First-principles data

When MnSiAl (No. 131) is calculated with hybrid DFT (HSE06), the density of states within about 0.2 eV of the Fermi level is 0.331 states/eV per atom, the spin polarisation near the Fermi level is -19.59 % and the largest spin moment on one atom is 3.360 μB.
When Nb4WCr (No. 123) is calculated with DFT-PBEsol, the density of states within about 0.2 eV of the Fermi level is 1.031 states/eV per atom, the shear modulus (Hill average) is 39.55 GPa, the Young's modulus (Hill average) is 111.7 GPa, the elastic constant C11 is 331.5 GPa, the elastic constant C12 is 159.2 GPa and the elastic constant C13 is 152.7 GPa.